Computed values

Formula  Symmetry  Theory  Result
Pd4Sn3  I4/mmm, tetragonal  r²SCAN  shortest Pd–Sn bond length 2.73 Å
TlLuP2S6  P21  r²SCAN  shortest P–S bond length 1.98 Å; shortest Lu–S bond length 2.78 Å; shortest Tl–S bond length 3.17 Å
Y2Ni4GeP3  P4mm, tetragonal  r²SCAN  shortest Ni–P bond length 2.23 Å; shortest Ni–Ge bond length 2.34 Å; shortest Y–P bond length 2.98 Å
KTlW2O8  C2/c, monoclinic  r²SCAN  shortest W–O bond length 1.78 Å; shortest Tl–O bond length 2.24 Å; shortest K–O bond length 2.81 Å
Cu2InSe2S  Cc, monoclinic  r²SCAN  shortest Cu–S bond length 2.28 Å; shortest Cu–Se bond length 2.38 Å; shortest In–S bond length 2.52 Å
MnFeSb  F-43m, cubic  r²SCAN  shortest Fe–Sb bond length 2.60 Å; shortest Mn–Fe bond length 2.60 Å
C20H28N6O6S2  P-1  r2SCAN+rVV10  shortest H–N bond length 1.02 Å; shortest C–H bond length 1.08 Å; shortest C–N bond length 1.33 Å; closest C–C contact distance 1.37 Å; shortest O–S bond length 1.46 Å
Cu3Cr4Te8  Imm2, orthorhombic  r²SCAN  shortest Cu–Te bond length 2.52 Å; closest Cu–Cu contact distance 2.56 Å; shortest Cu–Cr bond length 2.68 Å; shortest Cr–Te bond length 2.72 Å
K3AgCo2F9  C2/m, monoclinic  r2SCAN+U  shortest Co–F bond length 1.97 Å; shortest Ag–F bond length 2.13 Å; shortest K–F bond length 2.79 Å
Ba2B10O17  P-1, triclinic  r²SCAN  shortest B–O bond length 1.35 Å; shortest Ba–O bond length 2.70 Å
C26H18N6O12  P-1, triclinic  r2SCAN+rVV10  shortest C–H bond length 1.08 Å; shortest H–N bond length 1.12 Å; shortest O–N bond length 1.22 Å; shortest C–O bond length 1.24 Å; closest C–C contact distance 1.35 Å
C15H14N4O4  P-1, triclinic  r2SCAN+rVV10  shortest H–N bond length 1.02 Å; shortest C–H bond length 1.08 Å; shortest O–N bond length 1.23 Å; shortest C–N bond length 1.28 Å; closest C–C contact distance 1.37 Å
K6FeBr8  I4/mmm, tetragonal  r2SCAN+U+rVV10  shortest Fe–Br bond length 2.69 Å; shortest K–Br bond length 3.22 Å
La4GaBiO  Cmcm  r2SCAN+rVV10  shortest La–O bond length 2.35 Å; shortest La–Ga bond length 3.16 Å; shortest La–Bi bond length 3.38 Å
La3Zn2Sn2  Immm, orthorhombic  r²SCAN  closest Zn–Zn contact distance 2.39 Å; shortest Zn–Sn bond length 2.71 Å; shortest La–Zn bond length 3.32 Å
BaRh3Ge2  P6/mmm, hexagonal  r²SCAN  shortest Rh–Ge bond length 2.50 Å; shortest Ba–Ge bond length 3.39 Å
C26H32N4NiO4P2S4  P-1  r2SCAN+rVV10  shortest N–H bond length 1.01 Å; shortest H–C bond length 1.08 Å; shortest N–C bond length 1.34 Å; shortest C–O bond length 1.36 Å; closest C–C contact distance 1.37 Å; shortest P–O bond length 1.61 Å
Rb2HgO  Cm, monoclinic  r2SCAN+rVV10  shortest Hg–O bond length 2.25 Å; shortest Rb–O bond length 2.76 Å
K2PaSbO6  P4/mmm, tetragonal  r²SCAN  shortest Sb–O bond length 1.98 Å; shortest Pa–O bond length 2.10 Å; shortest K–O bond length 2.94 Å
Fe3Au4  I4/mmm  r²SCAN  closest Fe–Fe contact distance 2.47 Å; shortest Fe–Au bond length 2.70 Å
Ba2Sr3Ca4  C2/m, monoclinic  r²SCAN  closest Ca–Ca contact distance 3.97 Å; shortest Sr–Ca bond length 4.03 Å; shortest Ba–Sr bond length 4.16 Å
Ba3EuIr2O9  C2/c, monoclinic  r²SCAN  shortest Ir–O bond length 1.94 Å; shortest Eu–O bond length 2.25 Å; shortest Ba–O bond length 2.82 Å
TiV2Sn  P42/mmc, tetragonal  r²SCAN  closest V–V contact distance 2.49 Å; closest Ti–Ti contact distance 2.57 Å; shortest V–Sn bond length 2.86 Å
MgAg2Ga3  Cmmm  r²SCAN  shortest Ag–Ga bond length 2.72 Å; shortest Mg–Ga bond length 2.81 Å